DFT results

compound & system & theory & remark & ¹⁷O quadrupolar coupling constant C_Q [MHz] \\
\hline
amorphous InGaZnO$_{4}$ & O atom (bonded to 1 In, 1 Ga and 1 Zn; 3.05 Å from the defect) at an O vacancy holding one H (charge +1; as H on metal; the missing O was bonded to 2 Ga and 1 Zn; nearest metals Ga at 1.8 Å, Zn at 2.0 Å, Ga at 2.8 Å, In at 2.9 Å and In at 3.4 Å) & HSE06 on r2SCAN geometries & such values missed their lab check; a learned potential made the glass; includes a lasting rearrangement of the glass & 5.37 \\
amorphous Ga-Zn oxide (Ga:Zn = 1:1) & O atom (bonded to 1 Ga and 2 Zn; 3.38 Å from the defect) at an O vacancy holding one H (charge -1; as H on metal; the missing O was bonded to 2 Ga and 1 Zn; nearest metals Ga at 1.9 Å, Zn at 1.9 Å, Ga at 2.4 Å, Zn at 3.2 Å and Ga at 3.3 Å) & HSE06 on r2SCAN geometries & such values missed their lab check; a learned potential made the glass; metals trap two of the electrons, and in HSE06 such forms are almost never as stable as charge +1 & 5.66 \\
amorphous In-Ga-Zn oxide (In:Ga:Zn = 5:1:6) & O atom (bonded to 2 In and 1 Zn; to 2 In and 2 Zn without the defect; 2.27 Å from the defect) at an O vacancy (charge 0; the missing O was bonded to 1 In, 1 Ga and 1 Zn; nearest metals Zn at 1.5 Å, Ga at 1.7 Å, In at 2.7 Å, Zn at 3.2 Å and Zn at 3.4 Å) & HSE06 on r2SCAN geometries & such values missed their lab check; a learned potential made the glass; it may ionize in a larger cell & 4.92 \\
amorphous phase of In-Ga-Zn-O with 10:1:1 cation stoichiometry & O atom (bonded to 4 In at 2.07 to 2.31 Å), defect-free, quenched sample 1 & HSE06 on r2SCAN geometries & such values missed their lab check; a learned potential made the glass & 2.50 \\